compound, space group, functional, B0 [GPa]
Ba3Ga4Al4, Immm, r²SCAN, 46
BaV3O8, P21/m, r²SCAN+U, 73